a film of rubidium fluoride (100) (Fm-3m) on lead titanate (100) (Pm-3m) was studied in r²SCAN+rVV10, where its work of separation W_sep equals 1.64 J/m², its shortest interatomic distance across the interface equals 2.09 Å and its dipole-induced potential shift at the interface equals -2.47 eV.
P4/mmm Sr2Nb5O9(001) on C2/m Ni3Sn4(001) was studied in r²SCAN+rVV10, where its work of separation W_sep equals 1.20 J/m², its shortest interatomic distance across the interface equals 3.41 Å and its work function difference (film minus the substrate) equals -2.57 eV.
Within r²SCAN+rVV10, a film of iridium oxide (100) (P4_2/mnm) on lithium telluride (111) (Fm-3m), fit 3 (remark: this method failed a lab check: work of separation) is found to have a work of separation W_sep of 1.81 J/m².
Within r²SCAN+rVV10, a film of hafnium disulfide (0001) (P-3m1) on magnesium stannide (111) (Fm-3m) is found to have a work of separation W_sep of 0.627 J/m², a shortest interatomic distance across the interface of 2.57 Å and a dipole-induced potential shift at the interface of 1.83 eV.
Within r²SCAN+rVV10, a film of tin selenide (100) (Pnma) on silica(10-10) (P3_221) is found to have a work of separation W_sep of 0.774 J/m², a shortest interatomic distance across the interface of 2.05 Å and a dipole-induced potential shift at the interface of -0.956 eV.
Within r²SCAN+rVV10, a film of osmium(10-10) (P6_3/mmc) on niobium nitride (100) (Fm-3m) is found to have a work of separation W_sep of 4.03 J/m², a shortest interatomic distance across the interface of 2.25 Å and a work function difference (film minus the substrate) of 2.11 eV.
a film of Ti3AlN(110) (Pm-3m) on barium stannate (110) (Pm-3m), fit 2 was studied in r²SCAN+rVV10 (remark: this method failed a lab check: work of separation), where its work of separation W_sep equals 4.98 J/m².
Within r²SCAN+rVV10, a film of chromium aluminum carbide (0001) (P6_3/mmc) on hafnium oxide (001) (P4_2/nmc), fit 2 (remark: this method failed a lab check: work of separation) is found to have a work of separation W_sep of 2.49 J/m².
Within r²SCAN+rVV10, a film of iron(110) (Im-3m) on boron nitride (0001) (P6_3/mmc) (remark: this method failed a lab check: work of separation) is found to have a work of separation W_sep of 0.649 J/m².
Within r²SCAN+rVV10, a film of TiW(100) (Fd-3m) [bcc (100)] on calcium sulfide (100) (Fm-3m) (remark: this method failed a lab check: work of separation) is found to have a work of separation W_sep of 1.09 J/m².
a film of potassium fluoride (100) (Fm-3m) on strontium bromide (001) (P4/n), fit 2 was studied in r²SCAN+rVV10, where its work of separation W_sep equals 0.291 J/m², its shortest interatomic distance across the interface equals 2.29 Å and its dipole-induced potential shift at the interface equals -1.56 eV.
Within r²SCAN+rVV10, a film of barium fluoride (110) (Fm-3m) on SrN2O6(110) (Pa-3) is found to have a work of separation W_sep of 0.526 J/m², a shortest interatomic distance across the interface of 2.35 Å and a dipole-induced potential shift at the interface of -1.42 eV.
Within r²SCAN+rVV10, a film of indium monoselenide (0001) (R3m) on potassium lutetium sulfide (0001) (R-3m) is found to have a work of separation W_sep of 0.254 J/m², a shortest interatomic distance across the interface of 3.47 Å and a dipole-induced potential shift at the interface of 2.16 eV.
a film of calcium cyanamide (01-12) (R-3m) on cadmium cyanamide (01-12) (R-3m) was studied in r²SCAN+rVV10, where its work of separation W_sep equals 1.19 J/m², its shortest interatomic distance across the interface equals 2.37 Å and its dipole-induced potential shift at the interface equals -0.436 eV.
Within r²SCAN+rVV10, a film of tin disulfide (0001) (P-3m1) on antimony triiodide (0001) (R-3), fit 2 is found to have a work of separation W_sep of 0.200 J/m², a shortest interatomic distance across the interface of 3.63 Å and a dipole-induced potential shift at the interface of 0.0397 eV.
Within r²SCAN+rVV10, Al(111) on S-ended Ti2SC(0001) (211 MAX structure) is found to have a work of separation W_sep of 1.62 J/m², an interfacial work of adhesion (bounded above by 2γ of the metal) of 1.62 J/m², an equilibrium wetting angle θeq of 55.1 deg and an interfacial separation of 2.16 Å.
Within r²SCAN+rVV10, P63mc MoN(10-10) on P-3m1 Ti2O(01-11) is found to have a work of separation W_sep of 4.04 J/m², a shortest interatomic distance across the interface of 1.89 Å and a work function difference (film minus the substrate) of 1.24 eV.
a film of zinc fluoride (100) (P4_2/mnm) on CuBSe2(101) (I-42d) was studied in r²SCAN+rVV10, where its work of separation W_sep equals 0.434 J/m², its shortest interatomic distance across the interface equals 2.04 Å and its dipole-induced potential shift at the interface equals 0.800 eV.
a film of rubidium hexachlorostannate (111) (Fm-3m) on rubidium hexachlorotellurate (111) (Fm-3m) was studied in r²SCAN+rVV10, where its work of separation W_sep equals 0.310 J/m², its shortest interatomic distance across the interface equals 3.55 Å and its dipole-induced potential shift at the interface equals -0.000392 eV.
a film of lutetium(0001) (P6_3/mmc) on alumina(01-12) (R-3c), fit 2 was studied in r²SCAN+rVV10 (remark: this method failed a lab check: work of separation), where its work of separation W_sep equals 2.07 J/m².
Within r²SCAN+rVV10, Pm-3m KMgF3(100) on Fm-3m BaO(100) is found to have a work of separation W_sep of 1.88 J/m², a shortest interatomic distance across the interface of 2.06 Å and a dipole-induced potential shift at the interface of 1.37 eV.
a film of potassium hexafluorosilicate (111) (Fm-3m) on tin dioxide (101) (P4_2/mnm) was studied in r²SCAN+rVV10, where its work of separation W_sep equals 0.368 J/m², its shortest interatomic distance across the interface equals 2.80 Å and its dipole-induced potential shift at the interface equals -0.404 eV.
Within r²SCAN+rVV10, a film of gold(110) (Fm-3m) on molybdenum trioxide (100) (Pnma) (remark: this method failed a lab check: work of separation) is found to have a work of separation W_sep of 0.525 J/m².
P42/mnm ZnF2(100) on P42/mnm SnO2(110), fit 4 was studied in r²SCAN+rVV10, where its work of separation W_sep equals 1.54 J/m², its shortest interatomic distance across the interface equals 1.90 Å and its dipole-induced potential shift at the interface equals 0.0721 eV.